At the hybrid DFT (HSE06) level, the N_{O}–N_{O} complex in m-ZrO2 (charge +1, spin 1/2, on the O site with 3 Zr at a mean 2.09 Å and the O site with 3 Zr at a mean 2.09 Å, about C1 symmetry, nucleus: Zr with 5 O at 2.10 to 2.19 Å and 2 N at 2.11 to 2.21 Å, 2.11 Å from the atom with the most spin) (remark: the isotropic part lacks core polarization) shows an axial ⁹¹Zr hyperfine coupling b (A∥ = a + 2b) of -1.61 MHz.

At the PBEsol on HSE06 geometries level, the Ti_{Hf}–Al_{Zr} complex in HfZrO4 (space group Pc) (polar orthorhombic phase, Hf and Zr in alternate (001) planes, charge 0, spin 1/2, about C1 symmetry, nucleus: Zr with 7 O at 2.03 to 2.30 Å, 3.69 Å from the atom with the most spin) (remark: a lower, rearranged state exists; the isotropic part lacks core polarization) shows an axial ⁹¹Zr hyperfine coupling b (A∥ = a + 2b) of 0.15 MHz.